Computed values

HfTaO4 (No. 12) / PET-OMat-S (machine-learned potential) / wavenumber of the lowest-lying optical phonon at the Brillouin zone centre (negative if imaginary) 79.65 cm-1
Sc2Rh4SnGe (No. 129) / r2SCAN meta-GGA / crystallographic density D_x 9.213 g/cc / average nearest-neighbor distance ⟨d_NN⟩ 2.707 angstrom / cell parameter a 4.264 angstrom / c-axis lattice parameter 13.74 angstrom / average of the 12 shortest interatomic distances from the Rh site 2.831 angstrom
Hf2MnRh (No. 123) / HSE12 (remark: doubtful) / mean carrier speed at the Fermi energy 7.529 10⁵ m/s
AuAg2In2 (I4mm) / DFT-LDA (remark: doubtful: it includes the strain energy of another functional's geometry) / formation energy per atom -0.03 eV per atom